Computed values

Formula & Symmetry & Case & Functional & Remark & Calculated widest gap near the Fermi level [eV] \\
\hline
PdRb2H6 & Fm-3m & neutral missing H atom (V_H), 36-atom supercell & DD-PBE0 & doubtful & 3.534 \\